Computed values

| Formula | Case | Functional | Remark | Ru 3d5/2 core-level binding energy relative to E_F (calibrated against one experimental peak) [eV] | XPS chemical shift of Ru 3d5/2 from the substrate component [eV] | Ru 3d5/2 XPS shift due to initial-state effects, measured from the substrate's own peak [eV] | Final-state contribution to the Ru 3d5/2 core-level shift relative to the substrate peak [eV] |
|---|---|---|---|---|---|---|---|
| bare Ru(0001) | surface Ru atom (bonded to H and 9 Ru, and to C of the adsorbate; 0.1 Å above the adsorbate-free surface's top heavy atom; one of 2 alike) beside the adsorbed product of the step Ru(EtCp)2 → C14H17Ru* + H* (Ru(EtCp)2 dissociates at a C-H bond of an ethyl's CH3), coverage 0.99 per nm² | r2SCAN ΔSCF on r2SCAN+rVV10 geometries | its lab check passed, but had no case like this; the product may have lower forms | 279.80 | -0.20 | -0.18 | -0.02 |